Formula & Space group & System & Theory & Remark & Result & experiment \\
\hline
MoNiAs & #189 & - & MACE-MPA-0 (machine-learned potential) & - & bulk modulus K 243 GPa & - \\
ZrNiSi & #139 & - & MACE-MPA-0 (machine-learned potential) & - & average volume per atom 15.2 Å³/atom & - \\
Rh3Zn5 & Cmmm & - & hybrid DFT (HSE06) & - & electronic DOS in a window of about ±0.2 eV centered on the Fermi energy 0.208 states/eV per atom & - \\
Fr$_{6}$H$_{2}$BrCl$_{3}$ & #8 & +3% biaxial strain in the (100) plane & DFT (r2SCAN) & - & strain-induced change in total energy 2.801 meV per atom; average of the two in-plane principal stresses (tension taken as positive) 0.343 GPa & - \\
SrCdF$_{4}$ & #36 & - & hybrid DFT (HSE06) & - & calculated band gap 5.69 eV & - \\
B3N2P & I-4m2 & - & DFT (r2SCAN) & - & average volume per atom 7.7 Å³/atom & - \\
ScCu4In & F-43m & - & BLYP & - & electronic DOS in a window of about ±0.2 eV centered on the Fermi energy 0.146 states/eV per atom & - \\
NbW$_{2}$MoC$_{4}$ & #35 & - & DFT (PBEsol) & - & Debye temperature from elastic wave velocities 661.0 K & - \\
ordered GaP$_{0.75}$Sb$_{0.25}$ & #215 & - & hybrid DFT (HSE06) & - & calculated E$_{g}$^dir 1.104 eV & - \\
CsLiHgF$_{6}$ & #149 & - & hybrid DFT (HSE06) & - & lowest optical phonon frequency at Γ (imaginary shown as negative) -726.8 cm⁻¹ & - \\
TaRu$_{2}$Al$_{3}$ & #99 & - & MACE-MPA-0 (machine-learned potential) & without LO-TO splitting & highest Γ-point phonon frequency 381 cm⁻¹ & - \\
RhAsS & P213 & - & DFT (r2SCAN) & - & density ρ 7.119 g/cm3; ⟨d$_{NN}$⟩ 2.337 Å; a-axis lattice constant 5.807 Å; avg. NN distance at the S site (4 neighbors) 2.388 Å & RhAsS (pyrite-type derivative): density = 7.22 g/cm³ (298 K, X-ray density) \\
Cs$_{2}$Sn$_{2}$Br$_{5}$I & #38 & - & hybrid DFT (HSE06) & - & density ρ 4.076 g/cm3; ⟨d$_{NN}$⟩ 3.054 Å; a-axis lattice constant 5.897 Å; unit-cell edge length b 12.07 Å; c 11.79 Å; mean nearest-neighbor distance d$_{NN}$(Br) 2.864 Å & - \\
PNO & I212121 & -1% biaxial strain in the (010) plane & v2-sregTM & - & calculated E$_{g}$^dir 5.827 eV & - \\
La$_{2}$ScSbTe$_{6}$ & #8 & - & optB86b-vdW & - & calculated E$_{g}$^dir 0.971 eV & - \\
Ba$_{2}$Al$_{2}$O$_{5}$ & #12 & - & PET-OMAD-S (machine-learned potential) & without LO-TO splitting & highest Γ-point phonon frequency 710 cm⁻¹ & - \\